Formula	Space group	System	Functional	Remark	γ_surf [J/m2]
La3Zn2(101) surface	No. 139	film 11.0 angstroms in thickness	r2SCAN meta-GGA	-	0.98
AgCu(001) surface	No. 65	film 4.1 angstroms in thickness	PET-MAD-S 1.6 (machine-learned potential)	-	1.41
AsPt(10-10) surface	No. 194	film 6.7 angstroms in thickness	HISS	doubtful: it includes the strain energy of another functional's geometry	0.63
Al5Mn(10-10) surface	No. 189	film 12.1 angstroms in thickness	r2SCAN meta-GGA	-	1.41
Zr4Co	Ibam	(010) surface, 12.6 Å film	HSE12s	doubtful: it includes the strain energy of another functional's geometry	1.63
Ru2CuAl3	P4/nmm	(100) surface, 4.2 Å film	HSE06 hybrid DFT	doubtful: it includes the strain energy of another functional's geometry	2.09
FeIr2Ni8	C2/m	(110) surface, 3.4 Å film	vdW-DF	doubtful: it includes the strain energy of another functional's geometry	2.44
HfPd5Sc4(110) surface	No. 123	film 9.2 angstroms in thickness	HSEsol	doubtful: it includes the strain energy of another functional's geometry	1.42
Ag2BaPd(11-20) surface	No. 166	film 9.3 angstroms in thickness	DFT-LDA	doubtful: it includes the strain energy of another functional's geometry	1.06
Pt2Si3Ta(110) surface	No. 26	film 10.0 angstroms in thickness	HSE06 hybrid DFT	doubtful: it includes the strain energy of another functional's geometry	1.99
Ca4Sn2N	I41/amd	(001) surface, 7.2 Å film	r2SCAN meta-GGA	-	0.62
BrCa4IN2(11-20) surface	No. 166	film 9.3 angstroms in thickness	DFT (PBEsol)	-	0.77
O3SrV(010) surface	No. 11	film 4.0 angstroms in thickness	PET-OMat-S+D3(BJ) (machine-learned potential)	-	0.77
Ag5Mg4Zr(110) surface	No. 123	film 8.9 angstroms in thickness	AM05	doubtful: it includes the strain energy of another functional's geometry	1.22
Sc4IrCu2Al	R-3m	(10-10) surface, 5.3 Å film	HISS	doubtful: it includes the strain energy of another functional's geometry	1.69
GdP5(001) surface	No. 11	film 5.2 angstroms in thickness	CHGNet 0.3.0 (machine-learned potential)	doubtful: the cells may differ in a second way, such as a distortion that only some of them made, so their differences needn't come from the stated change	0.26
MgZrIrIn	F-43m	(110) surface, 9.3 Å film	r2SCAN meta-GGA	-	1.57
GaNOZn(010) surface	No. 26	film 16.7 angstroms in thickness	DFT (PBEsol)	-	1.44
Cu2Ga2LaMg(10-10) surface	No. 164	film 11.0 angstroms in thickness	BLYP	doubtful: it includes the strain energy of another functional's geometry	1.05
HgS2Zn(11-20) surface	No. 160	film 4.0 angstroms in thickness	DFT (PBEsol)	-	0.25
Cu2SnS3 (dicopper tin trisulfide)	No. 43	(010)-oriented surface, film 17.1 angstroms in thickness	DFT (PBEsol)	-	0.49
Cd2OS(110) surface	No. 122	film 5.8 angstroms in thickness	DFT (PBEsol)	-	0.57
Al5CuRu4(110) surface	No. 123	film 8.5 angstroms in thickness	DFT (PBEsol)	-	2.28
La3N2S(11-20) surface	No. 164	film 3.8 angstroms in thickness	optB88-vdW	doubtful: it includes the strain energy of another functional's geometry	0.99